DFT results

PET-OMat-S (machine-learned potential) predicts that TaNb3N4 in C2/m (remark: without LO-TO splitting) has an ω_max(Γ) of 600 1/cm. r²SCAN gives Zr2HfN3 in Cm (+2.4% uniaxial strain along [001]) a unit-cell parameter a of 12.16 Å, a lattice parameter b of 3.160 Å, a c of 7.938 Å, a mass density of 9.265 g cm⁻³, an average distance from each atom to its closest neighbor of 2.261 Å and a shortest center-to-vertex distance in the N coordination polyhedron of 2.245 Å.